First-principles data

Task: estimate the HSE06 hybrid DFT result for wurtzite AlN with Zn on 6.25% of the cation sites and Mo on 2.08% of the cation sites (stress-free, one quasi-random Al44Zn3MoN48 cell) (remark: the same calculation in r2SCAN+rVV10 missed its lab check).
Answer: ε∞,⊥ 4.37 and ε∞ (E ∥ c) 4.61

Task: estimate the DFT-LDA result for Y-doped wurtzite AlN (16.7% of cations replaced), dopants in full columns along [0001] (no external stress, supercell composition Al40Y8N48) (remark: the same calculation in r2SCAN+rVV10 missed its lab check).
Answer: ε∞,⊥ 5.09 and ε∞ (E ∥ c) 5.12